{"compound": "supported cluster of 5 cobalt atoms on bare β-Si3N4(0001)", "system": "lowest form found, unreacted with the surface", "method": "rev-vdW-DF2", "remark": "the same calculation in r2SCAN+rVV10 missed its lab check; an atom lies within the surface; the surface is metastable, as it has a lower form", "E_detach (one atom to an isolated adatom) [eV]": -0.49}
{"compound": "Rh_5 on fully CH3-terminated Si(111) (one CH3 on each top Si atom)", "system": "lowest form found, unreacted with the surface", "method": "r2SCAN+rVV10", "remark": "this method missed its lab check; may include a change of the surface itself; an atom lies within the surface; includes the cost of raising sunken adatoms to the surface; rests on an intact structure that is metastable against reacting with the surface", "E_detach (one atom to an isolated adatom) [eV]": 0.28}